Calculated properties

When NaLaVO4 (P21/c) is calculated with r2SCAN+U, the E_form is -2.87 eV/atom.

We ran r2SCAN on monoclinic OsIF5 (C2/m) and found that its theoretical minimum vertical gap between the valence and conduction bands is 1.07 eV.